DFT results

| compound | space group | system | theory | remark | ⁴⁷Ti anisotropic hyperfine coupling b (A∥ = a + 2b) [MHz] |
|---|---|---|---|---|---|
| 4H-SiC | P63mc | Ti on Si's site next to interstitial H, 4H polytype, charge 0, spin 1/2, on the quasi-cubic site of Si, about Cs symmetry, nucleus: Ti with 1 H at 1.78 Å and 5 C at 1.98 to 2.55 Å, part of the defect and with the most spin | r2SCAN on HSE06 geometries | transition-metal guests' couplings missed their lab check; this charge is never the stable one; the orbital term is left out, and may be large; in a test radical the isotropic part was over 25% off the all-electron value | 11.0 |